First-principles data

Q: What does DFT (r2SCAN) give for the (210) face of cubic Mo3Al2N (molybdenum aluminum nitride) [P4_132]?
A: The work function φ is 4.18 eV.

Task: estimate the DFT (r2SCAN) result for the (170) face of orthorhombic ScNbB3 (scandium niobium boride) [Cmcm].
Answer: work function φ 4.16 eV